* unsupported 8-cation-layer HfO$_2$ ($\bar{1}$01) slab cleaved from the monoclinic P21/c phase, with 3 × (O replaced by NH) on each face per 35 Å² cell: r2SCAN+rVV10 (remark: not checked against measurements) mean bond length of N bound to 4 cations (inside the film) 2.12 Å, mean Bader charge of N bound to 4 cations (inside the film) -1.68 e